Calculations on AsBa₈Pt₃ in No. 166 with r²SCAN+rVV10 yield a number of 4p electrons per arsenic atom in filled states of 5.0 and an occupied As 4p band centre relative to E_F of -1.97 eV. Calculations on Sr2MgPt3Si4 in P-4m2 with DFT (r2SCAN) yield a number of 5d electrons per platinum atom in filled states of 9.1, an occupied Pt 5d band centre relative to E_F of -4.00 eV, a number of 3p electrons per silicon atom in filled states of 3.2 and an occupied Si 3p band centre relative to E_F of -3.16 eV. Calculations on CsEuO₈W₂ in No. 15 with DFT (r2SCAN) yield a number of 5d electrons per tungsten atom in filled states of 3.1, a centre of gravity of the occupied W 5d states with respect to the top of the valence band of -3.79 eV, a number of 2p electrons per oxygen atom in filled states of 4.8 and a centre of gravity of the occupied O 2p states with respect to the top of the valence band of -2.10 eV. Calculations on AuLaOSe in No. 4 with r²SCAN+rVV10 yield a number of 2p electrons per oxygen atom in filled states of 4.7, a centre of gravity of the occupied O 2p states with respect to the top of the valence band of -3.15 eV, a number of 4p electrons per selenium atom in filled states of 4.6 and a centre of gravity of the occupied Se 4p states with respect to the top of the valence band of -2.44 eV. With r²SCAN+U, we obtain for NiO₈Tc₂Tl in No. 12 a number of 6s electrons per thallium atom in filled states of 1.9, an occupied Tl 6s band centre relative to E_F of -4.86 eV, a number of 6p electrons per thallium atom in filled states of 0.4, an occupied Tl 6p band centre relative to E_F of -5.78 eV, a number of 3d electrons per nickel atom in filled states of 8.2 and an occupied Ni 3d band centre relative to E_F of -4.58 eV. Calculations on Sr2AgF8 in Immm with DFT (r2SCAN) yield a number of 4d electrons per silver atom in filled states of 8.9, a centre of gravity of the occupied Ag 4d states with respect to the top of the valence band of -2.89 eV, a number of 2p electrons per fluorine atom in filled states of 5.6 and a centre of gravity of the occupied F 2p states with respect to the top of the valence band of -1.64 eV. Calculations on Se₂Te₆Ti₅ in No. 12 with r²SCAN+rVV10 yield a number of 4p electrons per selenium atom in filled states of 4.5 and an occupied Se 4p band centre relative to E_F of -3.36 eV. With DFT (r2SCAN), we obtain for GeNdSc in No. 139 a number of 5d electrons per neodymium atom in filled states of 2.2, an occupied Nd 5d band centre relative to E_F of -1.61 eV, a number of 3d electrons per scandium atom in filled states of 1.8, an occupied Sc 3d band centre relative to E_F of -1.47 eV, a number of 4s electrons per germanium atom in filled states of 1.4 and an occupied Ge 4s band centre relative to E_F of -8.27 eV.